Simulation summary

According to r²SCAN + Boltzmann transport with electron-phonon scattering, rock-salt HfC (Fm-3m) (remark: this method missed its lab check on Hall coefficients for a constant mean free path) has an ordinary weak-field Hall coefficient at 295 K (negative if electron-like) of 2.53 ×10⁻¹⁰ m³/C and a phonon-limited Hall mobility at 295 K of 20 cm²/(V s). According to LAK on r²SCAN geometries, a Ga atom (bonded to 5 O; 4.00 Å from the defect) at interstitial H (charge +1; as a hydroxyl; nearest metals Zn at 2.5 Å, Ga at 2.6 Å, In at 2.6 Å, Zn at 2.9 Å and In at 3.1 Å) in non-crystalline InGaZnO₄ formed by cooling at 270 kelvin per picosecond (remark: such values missed their lab check; a learned potential made the glass; the sign means little, as η is near 1) has a quadrupole coupling C_Q of ⁷¹Ga of -15.8 MHz. According to PBE0-D3(BJ), the gas-phase reaction GaMe2Ph → GaMe2 + Ph (remark: not checked against measurements) has a bond dissociation enthalpy at 298 K of 352.0 kJ/mol and a reaction entropy at 298 K and 1 bar of 177 J/(mol K). At the r²SCAN on rescaled RPBE geometries level, B trapped at a vacancy in Co (No. 225) (ferromagnetic, B next to 12 Co, including the vacancy's formation, B taken from α-rhombohedral B) (remark: not checked against measurements; this functional tends to overestimate metals' moments) shows a solution energy (without zero-point energy) of 1.47 eV. According to GGA-PBEsol, the Zr adatom on Al-terminated L12 Al3Zr(110) (without reconstruction, thermodynamically most stable termination) (remark: the same calculation in r2SCAN missed its lab check on pure metals' adatoms) has a migration barrier (along [001]) of 1.14 eV, an activation energy of diffusion, formation plus migration (along [001], stoichiometric crystal at 300 °C) of 2.21 eV, a migration barrier (across [001]) of 1.35 eV and an activation energy of diffusion, formation plus migration (across [001], stoichiometric crystal at 300 °C) of 2.42 eV. At the ωB97M-V/SMD//B3LYP-D4 level, the intermediate in the aqueous cleavage of the Si-O bond of Si(CH3)3-OSi(OH)3 (a cluster model of a silylated oxide or low-k film) by HF with acetic acid (3 further explicit waters, etchant at 1 mol/L, its parts already together, associative path; at this point: adduct) shows a Si-O Wiberg bond order (bond to the leaving group) of 0.42, an intrinsic atomic orbital charge on the central Si of 1.54 e, an intrinsic atomic orbital charge on the leaving O of -1.01 e and a Si-F Wiberg bond order (new bond) of 0.33. According to r²SCAN+rVV10, HfCp(NMe2)3 adsorbed on chlorinated monoclinic HfO2(-111), with 2.3 terminal Cl and 6.9 bridging Cl per nm² (coverage 0.76 per nm², intact) (remark: not checked against measurements) has an adsorption energy (negative if bound) of -0.74 eV. According to ωB97M-V//ωB97X-D3(BJ), gaseous SeF6 (name: selenium hexafluoride) (remark: not checked against measurements; unsure, as CCSD(T) disagrees) has a vertical ionization energy of 15.58 eV, a vertical electron affinity of 1.60 eV and an anion vertical detachment energy of 4.58 eV. According to r²SCAN, the Oᵢ defect in Ni₂Al₃ (No. 164) (most stable site, O next to 4 Al, host Ni displaced off the lattice sites) (remark: rough, from a coarse k-mesh) has a relaxation volume of 1.8 Å³. At the r²SCAN level, Hg on Zn's site at the coherent twin boundary on (111) in ZnSe (No. 216) (rotational twin, defect charge q = 0) (remark: not checked against measurements) shows a segregation energy (on the site nearest the fault plane, negative if bound) of -0.014 eV and a change in the fault energy per 1% of sites (estimated for a dilute random solution) of 0.0 mJ/m². At the r²SCAN level, the (11-25)[1-100] symmetric tilt grain boundary in hcp Os (remark: not checked against measurements) shows a work of separation to the crystal's plain, relaxed faces of 5.66 J/m² and a work of cleaving the perfect crystal on the boundary's planes of 8.32 J/m². According to PBE0-D3(BJ)/SMD//B3LYP-D4, the GeH(GeH₃)₂-H + HO₂⁻ reaction (aqueous Ge–H oxidation, Ge cluster model) (no further explicit waters, etchant at 1 mol/L, one-step oxidation) (remark: this method missed its lab check; B3LYP-D4 and ωB97M-V disagree, so the saddle may be misplaced; with so few waters the separated reactants lie too high, so the etchant seems too reactive; ωB97M-V's barriers for Ge and SiGe are far above those from measured etch rates) has a Gibbs energy barrier at 25 °C (largest rise from the reactants or any minimum reached first) of 84.7 kJ/mol and a log10 of the Eyring rate per bond in s⁻¹ (25 °C, 1 mol/L of etchant) of -2.0. At the transition-state theory on optB88-vdW//r²SCAN+rVV10 level, MoCl5 adsorbed on a full inhibitor layer of benzenethiol (bound by PhSH + NH2* → C6H5S* + NH3; 3.4 per nm²) on amorphous Si₃N₄ with 4.3 NH₂ and 4.3 NH per 100 Å² of surface (1.16 nm² periodic slab model) (remark: not checked against measurements; one patch of a glass that a learned potential made; the slab has a lower form; with estimated vibrations) shows a log10 of the rate constant of molecular desorption in s⁻¹ (250 °C) of 10.7, a log10 of the rate constant of molecular desorption in s⁻¹ (400 °C) of 12.0 and a log10 of the rate constant of molecular desorption in s⁻¹ (550 °C) of 12.8. At the r²SCAN level, wurtzite GaN with 8.33% Ca and 8.33% Ti on the cation sublattice ((0001) epitaxial film, -2% biaxial strain, alloy modeled by one Ga₄₀Ca₄Ti₄N₄₈ SQS) (remark: not checked against measurements) shows an electromechanical coupling kt² of 1.7 %. According to r²SCAN+rVV10, charge-compensated Mg-doped tetragonal Hf₀.₅Zr₀.₅O₂ (P42/nmc) with Mg on 3.12% of cation sites and vacancies on 1.56% of O sites (epitaxially strained to the (111) plane of the polar phase at -2% biaxial strain, in its own lowest-energy orientation, single Zr₁₆Hf₁₅MgO₆₃ SQS) (remark: not checked against measurements; the tetragonal cell is distorted, and is tetragonal only on average) has a shortest edge of the pseudocubic cell of 5.066 Å, a middle edge of the pseudocubic cell of 5.071 Å and a longest edge of the pseudocubic cell of 5.202 Å. At the HSE level, ScRe2 (P63/mmc) (r2SCAN structure) shows a product ρλ of resistivity and mean free path (constant mean free path, along a) of 15.4 ×10⁻¹⁶ Ω m², a product ρλ of resistivity and mean free path (constant mean free path, along c) of 10.7 ×10⁻¹⁶ Ω m² and a product ρλ of resistivity and mean free path (constant mean free path, from the conductivity's mean over directions) of 13.4 ×10⁻¹⁶ Ω m². At the r²SCAN level, Pt₃O₄ (No. 223) (crystal structure from r2SCAN) shows a ballistic conductance per area (across the (001) plane) of 0.395 ×10¹⁵ S/m², a ballistic conductance per area (across the (110) plane) of 0.447 ×10¹⁵ S/m² and a ballistic conductance per area (across the (111) plane) of 0.483 ×10¹⁵ S/m². According to PBE0-D3(BJ)//ωB97X-D3(BJ), the gas-phase dissociative ionization e⁻ + MnI(CO) → MnI + CO⁺ + 2 e⁻ (remark: not checked against measurements) has a thermochemical threshold energy at 0 K of 14.74 eV. At the transition-state theory on rev-vdW-DF2//r²SCAN+rVV10 level, the reaction RuO4 → RuO3* + O* at a full inhibitor layer of trimethylamine (bound by NMe3 → C3H8N* + ½ H2; 3.2 per nm²) on bare Ru(0001) (1.57 nm² cell, gas at 10 Pa) (remark: not checked against measurements; from a constrained structure, not a true saddle; with estimated vibrations) shows a log10 of the reverse rate constant in s⁻¹ (250 °C) of 8.9 and a log10 of the reaction probability per collision (250 °C) of 0.0. At the r²SCAN level, a Zn atom (bonded to 5 O; to 4 O without the defect; 2.55 Å from the defect) at an O vacancy holding two H (charge +2; as one H on metal and a hydroxyl; the missing O was bonded to 1 In, 1 Ga and 2 Zn; nearest metals In at 2.0 Å, Zn at 2.2 Å, Zn at 2.4 Å, Ga at 2.6 Å and Zn at 3.5 Å) in amorphous In-Ga-Zn-O (In:Ga:Zn = 1:1:2) (remark: not checked against measurements; a learned potential made the glass; includes a lasting rearrangement of the glass; without the cell's charged background, about 0.2 eV higher per unit of positive charge; with the core hole its sign may differ) shows an initial-state Zn 1s binding-energy shift (relative to its element's mean in the defect-free film) of 0.15 eV and an initial-state Zn 1s binding-energy shift (relative to the same atom without the defect) of 0.25 eV. According to r²SCAN+rVV10, the reaction AlCl3(g) → AlCl2* + Cl* (dissociative adsorption; AlCl2 goes to the N rest atom and Cl to the Ga adatom) at an adatom and the nearest rest atom (bare Ga and bare N) on clean Ga-adatom GaN(0001̄)-(2×2) surface (1.05 nm² simulation cell) has a Bader charge of the reacting N atom at the transition state of -1.94 e, a Bader charge of the reacting Ga atom at the transition state of 1.64 e, a Bader charge of the reacting Al atom at the transition state of 2.44 e and a Bader charge of the reacting Cl atom at the transition state of -0.62 e. At the LDA level, monoclinic ZrO₂, space group P21/c, doped with magnesium (9.38% of cation sites) and containing 4.69% compensating oxygen vacancies (unstressed, disorder represented by a single Zr₂₉Mg₃O₆₁ quasirandom cell) (remark: not checked against measurements; a more distorted form of the stress-free polar phase is lower) shows an energy relative to the polar Pca21 phase of -29.1 meV per formula unit. According to RPBE ΔSCF on r²SCAN+rVV10 geometries, a C atom (in C9H9O3Ru; bonded to 3 H and C) of the adsorbed product of the step Ru(dmbd)(CO)3 → C9H9O3Ru* + H* (Ru(dmbd)(CO)3 dissociates at a C-H bond of one of the diene's methyls; dmbd = 2,3-dimethylbutadiene) on bare Pt(111) (coverage 0.94 per nm²) (remark: its lab check passed, but had no case like this; the program warned about the relaxation's electronic state; the product may have lower forms) has a core-level C 1s binding energy (from the Fermi level, calibrated to one measured line) of 284.05 eV. At the ωB97M-V//ωB97X-D3(BJ) level, gaseous ZnMe(NHMe2) (name: (dimethylamine)(methyl)zinc) (remark: not checked against measurements) shows an adiabatic ionization energy of 4.74 eV. According to rev-vdW-DF2, IrCl* → Ir* + Cl* on O-precovered Ir(111) (9.7 O/nm²) (periodic surface cell of 1.03 square nanometres) (remark: this method puts whole depositions too far uphill; the layer rearranges into a higher form than its reference, and a lower one may exist; the search may have missed a lower arrangement of the layer) has a reaction energy (each species adsorbed separately) of 0.60 eV. According to HSE06 on r²SCAN geometries, an In atom (neighbours O at 2.10, 2.12, 2.22, 2.23, 2.31 and 2.46 Å; nearest metal Zn at 3.14 Å; 4.61 Å from the defect) at interstitial H (charge 0; as H on metal; nearest metals Zn at 1.9 Å, Zn at 2.8 Å, Zn at 3.0 Å, In at 3.0 Å and In at 3.1 Å) in amorphous In-Zn oxide (In:Zn = 5:1) (remark: a learned potential made the glass; this method's Ga and In couplings were 30 to 70% too small in two measured radicals; the isotropic part lacks core polarization; this form is never the stable one in HSE06) has an isotropic ¹¹⁵In hyperfine coupling of 34.3 MHz, a principal ¹¹⁵In hyperfine value (smallest in size) of 29.9 MHz, a principal ¹¹⁵In hyperfine value (middle in size) of 30.2 MHz and a principal ¹¹⁵In hyperfine value (largest in size) of 42.9 MHz. According to transition-state theory on r²SCAN+rVV10, (diisopropylamino)silane adsorbed on a full inhibitor layer of butanethiol (bound by BuSH → C4H9S* + ½ H2; 5.9 per nm²), less one molecule per cell, on bare Mo(110) (1.54 nm² cell, gas at 10 Pa) (remark: not checked against measurements; with estimated vibrations) has a log10 of the equilibrium fractional coverage by the intact molecule, ignoring reactions (250 °C) of -10.6. At the B2GP-PLYP-D3(BJ)//ωB97X-D3(BJ) level, the gas-phase DEA reaction SF₅Cl + e⁻ → SF₄Cl⁻ + F (remark: not checked against measurements) shows a thermochemical threshold energy at 0 K of -0.55 eV. According to r²SCAN on r²SCAN+rVV10 geometries, 2H-WS2 (P63/mmc) with Nb on 2% of the W sites (3.7×10²⁰ cm⁻³) (bulk layered crystal, periodic array of neutral dopants, at the undoped r2SCAN+rVV10 lattice, no spin-orbit coupling) (remark: the same calculation in HSE06 missed its lab check) has an optical effective mass along c (undoped host with as many holes in rigid bands) of 0.788 m_e and an optical effective mass perpendicular to c (undoped host with as many holes in rigid bands) of 0.679 m_e. At the r²SCAN + transition-state theory level, oxygen vacancy in amorphous In–Zn–O (In:Zn = 1:2) (156-atom model no. 6) (remark: a learned potential made the glass; not checked against measurements) shows a log10 of the defect's diffusivity in cm²/s (at 400 °C, Fermi level at the conduction band minimum, with trapping at charge 0) of -10.3. According to RPBE, C substituting for Si at the (101) twin boundary in MnP-type NiSi (one solute atom per 1.01 nm²) (remark: not checked against measurements; the fracture surfaces are metastable) has a Rice-Wang change in the work of separation per solute atom (negative if embrittling) (solute at its most stable site on either fracture surface) of -1.01 eV. According to r²SCAN+rVV10//rev-vdW-DF2, SiH₂Cl_ads → SiH₂_ads + Cl_ads on silicon-terminated NbSi₂(101̄2) (remark: not checked against measurements) has a reaction energy (each species adsorbed separately) of -0.55 eV.